DFT results

1. Fe₂MoB₄ (space group Immm): PBEsol density of states within about 0.2 eV of the Fermi energy 0.530 states/eV per atom, spin polarization near the Fermi level -61.66 %, highest spin magnetic moment among all atomic sites 0.710 Bohr magnetons
2. AgCu2AuSn2 (space group I4mm): PBE+D3(BJ) density of states within about 0.2 eV of the Fermi energy 0.311 states/eV per atom
3. WNbO₄ (100) surface (space group Cmmm), film thickness 3.5 Å: PBEsol density of states within about 0.2 eV of the Fermi energy 0.604 states/eV per atom
4. ordered NiS₀.₅Se₀.₅ (space group P4mm): LDA density of states within about 0.2 eV of the Fermi energy 1.173 states/eV per atom, average band velocity magnitude at E_F 3.158 10⁵ m/s
5. gold, (111)-cut slab, ≈12 Å thick, Au → Ag substitution at the outermost Au sites: r2SCAN density of states within about 0.2 eV of the Fermi energy 0.273 states/eV per atom
6. GaRhLi₂ (110) surface (space group F4̄3m), film thickness 8.4 Å: PBEsol density of states within about 0.2 eV of the Fermi energy 0.432 states/eV per atom
7. W₄Ti (0001) surface (space group R3̄m), film thickness 13.8 Å: revPBE density of states within about 0.2 eV of the Fermi energy 0.674 states/eV per atom
8. CuNi₃Pt₂ (001) surface (space group P2/m), film thickness 12.5 Å: LDA density of states within about 0.2 eV of the Fermi energy 1.772 states/eV per atom
9. CaF2-type nickel disilicide (111) surface, film thickness 15.7 Å: AM05 density of states within about 0.2 eV of the Fermi energy 0.333 states/eV per atom
10. NbTiCN (112̄0) surface (space group R3m), film thickness 6.2 Å: vdW-DF-C09 (remark: doubtful) density of states within about 0.2 eV of the Fermi energy 0.471 states/eV per atom
11. Mg₂Ca, (101̄0)-cut slab, with a thickness of about 11 Å: PBE (remark: doubtful) density of states within about 0.2 eV of the Fermi energy 0.842 states/eV per atom
12. CdI2-type titanium ditelluride: PBE+D3(BJ) density of states within about 0.2 eV of the Fermi energy 0.472 states/eV per atom, average band velocity magnitude at E_F 4.565 10⁵ m/s
13. D019 MoCo3 (space group P63/mmc), (10-10) surface, 4.4 Å film: PBE density of states within about 0.2 eV of the Fermi energy 1.201 states/eV per atom, spin polarization near the Fermi level -43.50 %, highest spin magnetic moment among all atomic sites 1.525 Bohr magnetons
14. LiAg2 (space group P2/m), (001) surface, 13.5 Å film: optB86b-vdW density of states within about 0.2 eV of the Fermi energy 0.309 states/eV per atom
15. rhombohedral bismuth (112̄0) surface, film thickness 13.8 Å: PBE density of states within about 0.2 eV of the Fermi energy 0.284 states/eV per atom
16. ordered NiGe₀.₅Si₀.₅ (010) surface (space group Pmn2₁), film thickness 5.3 Å: PBE density of states within about 0.2 eV of the Fermi energy 0.810 states/eV per atom